Calculated properties

Task: estimate the PET-OMat-S (machine-learned potential) result for YHfZr2 [P4/mmm].
Answer: K0 69 GPa